When a Be dopant on a Ga site complexed with a Ca dopant on a Ga site in monoclinic Ga2O3 (defect charge -1, Ga_4c and Ga_6c sites, C1 point symmetry) is calculated with PBEsol at r2SCAN's lattice, the ⟨d(Be–O)⟩ over 4 O neighbors of the defect Be is 1.664 angstrom.